Calculated properties

When CuI, doped with 10^15.5 cm⁻³ Li, grown at 350 °C with anion share 0.4 and 10^0 bar of hydrogen is calculated with VASP (PBEsol with hybrid band edges) (remark: hydrogen from H2 or its compound with the anion, whichever gives it the lower chemical potential), the log₁₀ of the hole density in cm⁻³ is 18.59, the log10 of the compensating charge concentration in cm⁻³ is 18.43, the log₁₀ of the solubility C_sol in cm⁻³ is 21.43 and the thermodynamic supersaturation is -0.734 eV.
When a GaP–InP alloy (47% InP) with magnesium and tellurium doping levels of 10^18.8 and 10^18.6 cm⁻³, respectively, grown at 1000 °C (anion share 0.77, hydrogen pressure 10^−4 bar) and post-annealed at 600 °C is calculated with our DFT code (r2SCAN), the log₁₀ of the hole density in cm⁻³ is 18.37, the log₁₀ of the solubility C_sol in cm⁻³ is 19.44 and the thermodynamic supersaturation is -0.147 eV.
When GaAs, doped with 10^18.2 cm⁻³ Be, grown at 600 °C with anion share 0.35 is calculated with HSE (33% exact exchange) defect energies in mass action, the log₁₀ of the hole density in cm⁻³ is 18.20 and the thermodynamic supersaturation is -0.315 eV.
When SnSe:Na ([Na] = 10^18.4 cm⁻³, growth temperature 490 °C, anion share 1) is calculated with VASP (PBEsol with hybrid band edges), the log₁₀ of the hole density in cm⁻³ is 19.02, the acceptor level E_A is 0.00163 eV, the log10 of the compensating charge concentration in cm⁻³ is 13.93 and the thermodynamic supersaturation is -0.415 eV.
We ran VASP (PBEsol with hybrid band edges) on Si with 10% Ge, doped with 10^19.87 cm⁻³ B, grown at 900 °C with 10^0 bar of hydrogen, annealed at 625 °C and found that its log₁₀ of the hole density in cm⁻³ is 19.87, its log10 of the compensating charge concentration in cm⁻³ is 12.32 and its thermodynamic supersaturation is 0.244 eV.
When CuGaSe2:Be (N_Be = 10^20.25 cm⁻³, T_growth = 950 °C, anion share = 1, Cu share = 1) is calculated with HSE (33% exact exchange) defect energies with mass action, the log₁₀ of the hole density in cm⁻³ is 20.10, the log10 of the compensating charge concentration in cm⁻³ is 19.51 and the thermodynamic supersaturation is -0.0755 eV.
We ran VASP (PBEsol) on WSe2:Ta ([Ta] = 10^20 cm⁻³, growth temperature 1100 °C, anion share 0.3) and found that its log₁₀ of the hole density in cm⁻³ is 20.00, its acceptor level E_A is 0.0789 eV, its log₁₀ of the solubility C_sol in cm⁻³ is 21.21 and its thermodynamic supersaturation is -0.751 eV.
When ZnTe:As ([As] = 10^19.5 cm⁻³, growth temperature 1000 °C, anion share 0.35) is calculated with VASP (PBEsol), the log₁₀ of the hole density in cm⁻³ is 19.51, the acceptor level E_A is 0.0447 eV, the log10 of the compensating charge concentration in cm⁻³ is 14.57 and the thermodynamic supersaturation is -0.503 eV.
When GaSb:Zn ([Zn] = 10^20.4 cm⁻³, growth temperature 700 °C, anion share 0.8) is calculated with VASP (PBEsol with hybrid band edges), the log₁₀ of the hole density in cm⁻³ is 20.39, the acceptor level E_A is 0.0107 eV, the log₁₀ of the solubility C_sol in cm⁻³ is 20.44 and the thermodynamic supersaturation is -0.0248 eV.
When SiC (polytype 4H, dopant Al, dopant concentration 10^18.7/cm³, growth temp. 1600 °C, anion share 1) is calculated with VASP (PBEsol with hybrid band edges), the log₁₀ of the hole density in cm⁻³ is 16.39, the acceptor level E_A is 0.354 eV, the log10 of the compensating charge concentration in cm⁻³ is 14.7 and the thermodynamic supersaturation is -0.497 eV.
When GaAs:Cd ([Cd] = 10^17.3 cm⁻³, growth temperature 1000 °C, anion share 0) is calculated with VASP (PBEsol with hybrid band edges), the log₁₀ of the hole density in cm⁻³ is 17.33, the acceptor level E_A is 0.0272 eV and the thermodynamic supersaturation is -0.533 eV.
We ran VASP (PBEsol with hybrid band edges) on a solid solution of 20 mol% MoS2 in WS2, Ta-doped at a level of 10^20.56 cm⁻³, grown under hydrogen (10^−4 bar, 1100 °C, anion share 0.6) and thermally annealed at 675 °C (remark: hydrogen from H2 or its compound with the anion, whichever gives it the lower chemical potential) and found that its log₁₀ of the hole density in cm⁻³ is 20.56 and its thermodynamic supersaturation is -0.0106 eV.
When Cd/Te co-doped GaSe (Cd: 10^19 cm⁻³, Te: 10^20.7 cm⁻³, growth temperature: 900 °C, anion share: 1) is calculated with our DFT code (r2SCAN), the log₁₀ of the hole density in cm⁻³ is 18.30, the acceptor level E_A is 0.124 eV, the log₁₀ of the solubility C_sol in cm⁻³ is 18.05 and the thermodynamic supersaturation is 0.384 eV.
We ran VASP (PBEsol) on SnS, doped with 10^17.6 cm⁻³ Na, grown at 250 °C with anion share 1 and found that its log₁₀ of the hole density in cm⁻³ is 18.68 and its thermodynamic supersaturation is -0.411 eV.
We ran our DFT code (r2SCAN) on InSe:Cd ([Cd] = 10^17.55 cm⁻³, growth temperature 650 °C, anion share 1) and found that its log₁₀ of the hole density in cm⁻³ is 17.41, its log10 of the compensating charge concentration in cm⁻³ is 14.86, its log₁₀ of the solubility C_sol in cm⁻³ is 17.59 and its thermodynamic supersaturation is -0.00763 eV.
When Si, doped with 10^18.8 cm⁻³ Ga, grown at 950 °C is calculated with VASP (PBEsol with hybrid band edges), the log₁₀ of the hole density in cm⁻³ is 18.71, the acceptor level E_A is 0.0431 eV, the log10 of the compensating charge concentration in cm⁻³ is 12.44 and the log₁₀ of the solubility C_sol in cm⁻³ is 19.59.
When WS2, doped with 10^20.7 cm⁻³ Nb, grown at 1100 °C with anion share 1 and 10^−4 bar of hydrogen, annealed at 600 °C is calculated with HSE06 defect energies with mass action (remark: hydrogen from H2 or its compound with the anion, whichever gives it the lower chemical potential), the log₁₀ of the hole density in cm⁻³ is 20.70 and the thermodynamic supersaturation is 0.143 eV.
When SnS with 50% SnSe, doped with 10^17 cm⁻³ Na and 10^16.3 cm⁻³ Cl, grown at 450 °C with anion share 1 is calculated with VASP (PBEsol with hybrid band edges), the log₁₀ of the hole density in cm⁻³ is 18.97, the log10 of the compensating charge concentration in cm⁻³ is 16.3, the log₁₀ of the solubility C_sol in cm⁻³ is 19.83 and the thermodynamic supersaturation is -0.144 eV.
We ran VASP (PBEsol) on WSe2 with 10% WS2, doped with 10^19.33 cm⁻³ Nb, grown at 800 °C with anion share 0 and found that its log₁₀ of the hole density in cm⁻³ is 19.00, its log₁₀ of the solubility C_sol in cm⁻³ is 20.79 and its thermodynamic supersaturation is -0.693 eV.
When GaP:Be ([Be] = 10^19.8 cm⁻³, growth temperature 1000 °C, anion share 0.35) is calculated with VASP (PBEsol), the log₁₀ of the hole density in cm⁻³ is 19.80, the log₁₀ of the solubility C_sol in cm⁻³ is 20.57 and the thermodynamic supersaturation is -0.387 eV.
When a solid solution of 47 mol% GaAs in InAs, Zn-doped at a level of 10^18.7 cm⁻³, grown under hydrogen (10^−1 bar, 900 °C, anion share 0.6) and thermally annealed at 400 °C is calculated with our DFT code (r2SCAN), the log₁₀ of the hole density in cm⁻³ is 18.70, the acceptor level E_A is 0.0188 eV, the log₁₀ of the solubility C_sol in cm⁻³ is 20.63 and the thermodynamic supersaturation is -0.867 eV.
When a solid solution of 25 mol% AlAs in GaAs, Be-doped at a level of 10^18.65 cm⁻³, grown under hydrogen (10^−1 bar, 400 °C, anion share 1) and thermally annealed at 400 °C is calculated with VASP (PBEsol with hybrid band edges), the log₁₀ of the hole density in cm⁻³ is 18.58, the acceptor level E_A is 0.0324 eV, the log10 of the compensating charge concentration in cm⁻³ is 17.57 and the thermodynamic supersaturation is 0.157 eV.
When Ge co-doped with Ga (10^20 cm⁻³) and Sb (10^18.8 cm⁻³) and grown at 900 °C is calculated with VASP (PBEsol with hybrid band edges), the log₁₀ of the hole density in cm⁻³ is 19.97, the log₁₀ of the solubility C_sol in cm⁻³ is 20.67 and the thermodynamic supersaturation is -0.357 eV.
When InP:Zn ([Zn] = 10^16.72 cm⁻³, growth temperature 850 °C, anion share 0.9) is calculated with VASP (PBEsol with hybrid band edges), the log₁₀ of the hole density in cm⁻³ is 16.68, the acceptor level E_A is 0.0341 eV and the thermodynamic supersaturation is -0.680 eV.